DFT results

Within HSE06, CuGaSi2As4 [I-42m] is found to have a volume per atom of 21 Å^3/atom.